Calculated properties

## AlMe2Cl adsorbed on diamond(100)-(2×1), with one H on each dimer atom, coverage 0.99 per nm², intact
rev-vdW-DF2//r²SCAN+rVV10 results
remark: not checked against measurements
adsorption energy (against half a free [AlMe2Cl]2 molecule): 0.24 eV